Simulation summary

Calculations on Ag$_{2}$MnSnSe$_{4}$ (No. 121) (on the lattice of Ag2CdSnSe4) with r2SCAN (remark: without LO-TO splitting) yield a highest zone-center phonon frequency of 214 cm-1.

With PBEsol, we obtain for Zr$_{3}$ScCd$_{4}$ (No. 107) (remark: without LO-TO splitting) a highest zone-center phonon frequency of 229 cm-1.

Calculations on CdHgZn2S4 (R3m) with PBEsol (remark: without LO-TO splitting) yield a highest zone-center phonon frequency of 331 cm-1.

Calculations on rhombohedral LaAlO$_{3}$ (+1% uniaxial strain along [11-20]) with PBEsol (remark: without LO-TO splitting) yield a highest zone-center phonon frequency of 748 cm-1.